[r²SCAN] Mg8InGa2 (C2/m): DOS at EF = 0.33 per eV per atom
[r²SCAN] Ca2Ir5Ga4 (Fmmm): DOS at EF = 0.65 per eV per atom
[r²SCAN] EuZnPH (P63mc): DOS at EF = 0.20 per eV per atom
[r²SCAN] DyRh2Ge2 (I4/mmm): DOS at EF = 0.48 per eV per atom
[r²SCAN] CaZrPd6 (P4/mmm): DOS at EF = 0.39 per eV per atom
[r²SCAN] Ca3Ni4Si2 (C2/m): DOS at EF = 0.47 per eV per atom
[r2SCAN+rVV10] Ba3Pd2Bi4 (C2/m): DOS at EF = 0.44 per eV per atom
[r²SCAN] Sr2Zn6Si3 (P-62m): DOS at EF = 0.19 per eV per atom
[r²SCAN] Cu6Zn3Si (P21/m): DOS at EF = 0.26 per eV per atom
[r²SCAN] TiRhPdGa (I-4m2): DOS at EF = 0.22 per eV per atom
[r²SCAN] YMg2Ge (P4/mmm): DOS at EF = 0.31 per eV per atom
[r²SCAN] Y3Pd20Ge6 (Fm-3m): DOS at EF = 0.38 per eV per atom